* Mg5Sb4Sr [P-3m1]: r²SCAN+rVV10 slope of ω(P) for the highest-energy phonon 5.4 cm-1/GPa, mode gamma of the highest-energy phonon 0.95, minimum mode Grüneisen parameter γ_min (ω ≥ 50 cm-1) 0.93, B0 45 GPa
* PdSrZn [Pnma]: DFT (r2SCAN) slope of ω(P) for the highest-energy phonon 4.5 cm-1/GPa, mode gamma of the highest-energy phonon 1.60, minimum mode Grüneisen parameter γ_min (ω ≥ 50 cm-1) 0.2, B0 58 GPa
* L12 Fe3Ga [Pm-3m]: DFT (r2SCAN) slope of ω(P) for the highest-energy phonon 3.3 cm-1/GPa, mode gamma of the highest-energy phonon 1.86, minimum mode Grüneisen parameter γ_min (ω ≥ 50 cm-1) 1.58, B0 173 GPa
* SnNb2O6 [C2/c]: DFT (r2SCAN) slope of ω(P) for the highest-energy phonon 3.6 cm-1/GPa, mode gamma of the highest-energy phonon 0.43, minimum mode Grüneisen parameter γ_min (ω ≥ 50 cm-1) -0.97, B0 107 GPa
* InMo3Se3 [P63/m]: DFT (r2SCAN) slope of ω(P) for the highest-energy phonon 1.9 cm-1/GPa, mode gamma of the highest-energy phonon 0.20, minimum mode Grüneisen parameter γ_min (ω ≥ 50 cm-1) 0.02, B0 30 GPa
* Ce3Ni6Si2 [Im-3m]: DFT (r2SCAN) slope of ω(P) for the highest-energy phonon 4.0 cm-1/GPa, mode gamma of the highest-energy phonon 1.32, minimum mode Grüneisen parameter γ_min (ω ≥ 50 cm-1) 0.2, B0 107 GPa
* strontium selenite (SrSeO3) [P21/m]: DFT (r2SCAN) slope of ω(P) for the highest-energy phonon 4.9 cm-1/GPa, mode gamma of the highest-energy phonon 0.34, minimum mode Grüneisen parameter γ_min (ω ≥ 50 cm-1) 0.01, B0 55 GPa
* vanadyl molybdate (VMoO5) [P4/n]: r²SCAN+U+rVV10 slope of ω(P) for the highest-energy phonon -2.9 cm-1/GPa, mode gamma of the highest-energy phonon -0.10, minimum mode Grüneisen parameter γ_min (ω ≥ 50 cm-1) -0.59, B0 33 GPa
* ZnAlCrO4 [Imma]: r²SCAN+U slope of ω(P) for the highest-energy phonon 4.6 cm-1/GPa, mode gamma of the highest-energy phonon 1.28, minimum mode Grüneisen parameter γ_min (ω ≥ 50 cm-1) -0.03, B0 205 GPa
* 3R-CaGe2 [R-3m]: DFT (r2SCAN) slope of ω(P) for the highest-energy phonon 3.3 cm-1/GPa, mode gamma of the highest-energy phonon 0.80, minimum mode Grüneisen parameter γ_min (ω ≥ 50 cm-1) 0.8, B0 57 GPa
* CO2Ti6 [P-31m]: DFT (r2SCAN) slope of ω(P) for the highest-energy phonon 5.0 cm-1/GPa, mode gamma of the highest-energy phonon 1.53, minimum mode Grüneisen parameter γ_min (ω ≥ 50 cm-1) 0.72, B0 196 GPa
* spinel zinc gallium oxide [Fd-3m]: DFT (r2SCAN) slope of ω(P) for the highest-energy phonon 4.8 cm-1/GPa, mode gamma of the highest-energy phonon 1.35, minimum mode Grüneisen parameter γ_min (ω ≥ 50 cm-1) 0.3, B0 198 GPa [experiment: bulk modulus = 233 GPa (spinel)]
* Heusler Pt2ScSn: DFT (r2SCAN) slope of ω(P) for the highest-energy phonon 3.0 cm-1/GPa, mode gamma of the highest-energy phonon 2.27, minimum mode Grüneisen parameter γ_min (ω ≥ 50 cm-1) 2.27, B0 159 GPa
* Bi2O9Si3 [P63/m]: DFT (r2SCAN) slope of ω(P) for the highest-energy phonon 6.6 cm-1/GPa, mode gamma of the highest-energy phonon 0.35, minimum mode Grüneisen parameter γ_min (ω ≥ 50 cm-1) -0.4, B0 57 GPa
* Mg6ZrO8 [Fm-3m]: DFT (r2SCAN) slope of ω(P) for the highest-energy phonon 2.6 cm-1/GPa, mode gamma of the highest-energy phonon 0.51, minimum mode Grüneisen parameter γ_min (ω ≥ 50 cm-1) 0.51, B0 137 GPa
* sodalite-type ClGa3Ge3Na4O12: DFT (r2SCAN) slope of ω(P) for the highest-energy phonon 4.4 cm-1/GPa, mode gamma of the highest-energy phonon 0.29, minimum mode Grüneisen parameter γ_min (ω ≥ 50 cm-1) -1.5, B0 56 GPa
* Ca2Cr2O5 [Ima2]: r²SCAN+U slope of ω(P) for the highest-energy phonon 7.8 cm-1/GPa, mode gamma of the highest-energy phonon 1.35, minimum mode Grüneisen parameter γ_min (ω ≥ 50 cm-1) 0.3, B0 139 GPa
* fluorite-type AuIn2: DFT (r2SCAN) slope of ω(P) for the highest-energy phonon 4.6 cm-1/GPa, mode gamma of the highest-energy phonon 2.50, minimum mode Grüneisen parameter γ_min (ω ≥ 50 cm-1) 2.0, B0 65 GPa
* F6SrZn2 [P-31m]: DFT (r2SCAN) slope of ω(P) for the highest-energy phonon 7.4 cm-1/GPa, mode gamma of the highest-energy phonon 1.21, minimum mode Grüneisen parameter γ_min (ω ≥ 50 cm-1) -4.5, B0 74 GPa
* wurtzite boron monophosphide [P63mc]: DFT (r2SCAN) slope of ω(P) for the highest-energy phonon 4.8 cm-1/GPa, mode gamma of the highest-energy phonon 0.99, minimum mode Grüneisen parameter γ_min (ω ≥ 50 cm-1) -0.19, B0 170 GPa [experiment: BP (F-43m): bulk modulus = 169 GPa]
* SrCu2(BO3)2 [I-42m]: DFT (r2SCAN) slope of ω(P) for the highest-energy phonon 5.9 cm-1/GPa, mode gamma of the highest-energy phonon 0.26, minimum mode Grüneisen parameter γ_min (ω ≥ 50 cm-1) -0.7, B0 61 GPa
* Mg2N3Ta [C2/m]: DFT (r2SCAN) slope of ω(P) for the highest-energy phonon 3.3 cm-1/GPa, mode gamma of the highest-energy phonon 0.91, minimum mode Grüneisen parameter γ_min (ω ≥ 50 cm-1) 0.91, B0 199 GPa
* Pd5Ti3 [P4/mmm]: DFT (r2SCAN) slope of ω(P) for the highest-energy phonon 2.6 cm-1/GPa, mode gamma of the highest-energy phonon 1.72, minimum mode Grüneisen parameter γ_min (ω ≥ 50 cm-1) 1.72, B0 176 GPa
* BaLaAlO4 [P212121]: DFT (r2SCAN) slope of ω(P) for the highest-energy phonon 6.4 cm-1/GPa, mode gamma of the highest-energy phonon 0.91, minimum mode Grüneisen parameter γ_min (ω ≥ 50 cm-1) 0.34, B0 113 GPa